Computed values

r2SCAN+rVV10 run on Ba2RuC18H18Cl6 [P-1] finished: modulus of rigidity = 30 GPa, Young modulus = 74 GPa
r2SCAN run on PbBi₂ThSi₃O₁₂ [P2₁3] finished: modulus of rigidity = 48 GPa, Young modulus = 115 GPa
r2SCAN run on CaY₃O₂N₂ [C2/m] finished: modulus of rigidity = 108 GPa, Young modulus = 263 GPa
r2SCAN+rVV10 run on K₃TeSe₂Cl [Amm2] finished: modulus of rigidity = 8 GPa, Young modulus = 21 GPa
r2SCAN+U run on AlCrO2(OH)2 [Pm] finished: modulus of rigidity = 134 GPa, Young modulus = 322 GPa
r2SCAN+rVV10 run on Be₃PdTe₄ [P4₂/mmc] finished: modulus of rigidity = 21 GPa, Young modulus = 57 GPa
r2SCAN+rVV10 run on Li₂IrF [P6₃/mmc] finished: modulus of rigidity = 66 GPa, Young modulus = 170 GPa
r2SCAN run on Nd₂MgSnO₆ [P2₁/c] finished: modulus of rigidity = 80 GPa, Young modulus = 204 GPa
r2SCAN run on Sr2PtIn2As3 [P-6m2] finished: modulus of rigidity = 31 GPa, Young modulus = 80 GPa
r2SCAN run on La₃MoC₃ [P6₃/m] finished: modulus of rigidity = 38 GPa, Young modulus = 98 GPa
r2SCAN run on CsBa₅Ta₄Nb₂O₁₈ [P4/mmm] finished: modulus of rigidity = 107 GPa, Young modulus = 270 GPa
r2SCAN run on Zn(OH)₂·H₂O [P31c] finished: modulus of rigidity = 10 GPa, Young modulus = 27 GPa